Simulation summary

bixbyite In$_2$O$_3$, Mo incorporated on the In sublattice next to Mg incorporated on the In sublattice, charge +1, spin 1/2, on the In site with 6 O at a mean 2.18 Å and the In site with 6 O at a mean 2.19 Å, about C1 symmetry, nucleus: In with 6 O at 2.12 to 2.27 Å, 3.4 Å from the atom with the most spin | PBEsol on HSE06 geometries | quadrupole coupling eQVzz/h of ¹¹⁵In 121 MHz | net spin on the atom (in its Voronoi cell) 0.013 electrons
InGaZnO$_4$ (space group P2/m), Rh incorporated on the Ga sublattice, Ga and Zn ordered in rows, charge -1, spin 1/2, about Cs symmetry, nucleus: In with 6 O at 2.15 to 2.23 Å, 3.63 Å from the atom with the most spin, mean of 2 alike | HSE06 | quadrupole coupling eQVzz/h of ¹¹⁵In 172 MHz | field-gradient asymmetry η 0.57 | net spin on the atom (in its Voronoi cell) 0.000 electrons